{"formula": "orthorhombic La3Pd4Ge4", "sg": "Immm, orthorhombic", "xc": "r2SCAN", "atomic volume [Å³ per atom]": 21}
{"formula": "tetragonal LaHfPd2", "sg": "P4/mmm, tetragonal", "xc": "r2SCAN", "atomic volume [Å³ per atom]": 21}
{"formula": "hexagonal Ir2Si3", "sg": "P63/mmc, hexagonal", "xc": "r2SCAN", "atomic volume [Å³ per atom]": 15}
{"formula": "orthorhombic Rh6Zn5P", "sg": "Immm, orthorhombic", "xc": "r2SCAN", "atomic volume [Å³ per atom]": 13}
{"formula": "In2SeS2", "sg": "I41md", "xc": "r2SCAN+rVV10", "atomic volume [Å³ per atom]": 30}
{"formula": "RbNa2YCl6", "sg": "R3", "xc": "r2SCAN+rVV10", "atomic volume [Å³ per atom]": 28}
{"formula": "orthorhombic MgScCrS4", "sg": "Imma, orthorhombic", "xc": "r2SCAN", "atomic volume [Å³ per atom]": 20}
{"formula": "orthorhombic Pr2ReC2", "sg": "Pnma, orthorhombic", "xc": "r2SCAN", "atomic volume [Å³ per atom]": 19}
{"formula": "tetragonal Zr2VPd9", "sg": "P4/mmm, tetragonal", "xc": "r2SCAN", "atomic volume [Å³ per atom]": 16}
{"formula": "tetragonal NiAs2O4", "sg": "P42/mbc, tetragonal", "xc": "r2SCAN+U", "atomic volume [Å³ per atom]": 14}
{"formula": "tetragonal CsBaPaS4", "sg": "I4mm, tetragonal", "xc": "r2SCAN+rVV10", "atomic volume [Å³ per atom]": 32}
{"formula": "Mg14CrSn", "sg": "Amm2", "xc": "r2SCAN", "atomic volume [Å³ per atom]": 22}